Within HSE06, Mg3ZnSe4 (space group R-3m) (P = 2.5 GPa) is found to have a theoretical energy gap of 1.79 eV.

Within PBEsol, Rh2O3(II)-type Ga2O3 (biaxially strained by -1% in the (100) plane) is found to have a strain energy of 1.945 meV/atom and an average of the two in-plane principal stresses (tension taken as positive) of -3.298 GPa.

Cd5ZnS4Se2 (space group P3m1) was studied in Stillinger-Weber (force field) (remark: without LO-TO splitting), where its top zone-centre optical mode equals 437 cm⁻¹.

GaAlB2N4 (space group Amm2) was studied in HSEsol, where its theoretical energy gap equals 4.30 eV.

Within SG4, CsNaPH (space group P3m1) (P = 2 GPa) is found to have a theoretical minimum direct band gap of 1.768 eV.

Within LDA, Cu3Au-type ZnPt3 is found to have a lowest zone-centre optic mode frequency (negative when imaginary) of 113.2 cm⁻¹.

Within OFR2, Ca2SSe (space group R-3m) (biaxially strained by +1.5% in the (0001) plane) is found to have a strain energy of 3.487 meV/atom and an average of the two in-plane principal stresses (tension taken as positive) of 1.602 GPa.

Within PBEsol, Zn6SnO8 (space group Fm-3m) is found to have a second-order elastic constant C44 of 75.97 GPa, a Poisson's ratio ν_H in the Hill approximation of 0.328, a longitudinal sound velocity v_l (polycrystalline) of 5.896 km s⁻¹, an aggregate shear-wave velocity V_S of 2.982 km s⁻¹ and a θ_D from the mean sound velocity of 452.8 K.

VCrPt4 (space group Pmmm) (+3% axial strain in the [010] direction) was studied in PBEsol, where its electronic DOS in a window of about ±0.2 eV centered on the Fermi energy equals 0.760 states/eV per atom, its spin polarisation near the Fermi level equals 11.03 %, its largest atomic spin magnetic moment equals 0.848 μ_B, its strain energy equals 9.423 meV/atom and its stress along the uniaxial loading direction (positive for tension) equals 7.318 GPa.

Cu6SnGe (space group P-6m2) was studied in PBEsol, where its formation enthalpy equals -0.01 eV per atom.

Within LAK, cubic ZrC is found to have an electronic DOS in a window of about ±0.4 eV centered on the Fermi energy of 0.129 states/eV per atom.

Ti2N (space group P-3m1) (+3.6% shear strain between [11-20] and [1-100]) was studied in r2SCAN, where its nearest-neighbor distance averaged over all atoms equals 2.059 Å, its minimum first-shell coordination distance d_min of N equals 2.059 Å and its maximum distance from N to its first-shell neighbors equals 2.123 Å.

Ni2In-type CaH2 (space group P63/mmc) (started as Cmcm) was studied in PBEsol, where its aggregate shear-wave velocity V_S equals 4.101 km s⁻¹ and its θ_D from the mean sound velocity equals 612.8 K.

Within PBEsol, Bi2SiO5 (space group Cmc2_1) (-3% strain along the [100] axis, no transverse cell relaxation) is found to have a strain energy of 5.139 meV/atom and a stress along the uniaxial loading direction (positive for tension) of -4.041 GPa.

Within r2SCAN, Li2BiAsO6 (space group C2) is found to have a mean bond length at the Li site for 4-fold coordination of 2.007 Å.

SrZnGeS4 (space group I-4) was studied in PBEsol (remark: without LO-TO splitting), where its top zone-centre optical mode equals 390 cm⁻¹.